Within SCAN+rVV10, fluorite CaF₂ (+3% (110) biaxial strain) is found to have a hole mass (harmonic mean over directions) of 2.016 m_e, an energy relative to the unstrained cell of 11.87 meV/atom and a mean in-plane stress, positive in tension of 4.461 GPa.

Within r2SCAN, cubic In₃GeN (No. 221) (at 12 GPa) is found to have a density of states within about 0.2 eV of the Fermi level of 0.174 states/eV per atom.